Task: estimate the optB88-vdW//rev-vdW-DF2 result for the reaction Mo(PF3)6(g) + 2 SiH3CH3(g) → MoSi2(s) + 6 PF3(g) + 2 H2(g) + 2 CH4(g) (remark: this method missed its lab check, putting depositions too far uphill).
Answer: free energy change of the reaction at 200 °C, 1 bar of each gas -3.96 eV, free energy change of the reaction at 300 °C, 1 bar of each gas -4.96 eV and free energy change of the reaction at 400 °C, 1 bar of each gas -5.96 eV